1. trigonal HgS5SeZn5 [#156]: DFT (PBEsol) bulk elastic modulus 71 GPa
2. Hg3STe2 [Imm2], on the lattice of Cd3STe2: PET-OMAD-S (machine-learned potential) bulk elastic modulus 48 GPa
3. monoclinic Au2S3SeSiZn [#8]: PET-OMat-S (machine-learned potential) bulk elastic modulus 16 GPa
4. rhombohedral bismuth bromide [#148]: DFT-LDA bulk elastic modulus 13 GPa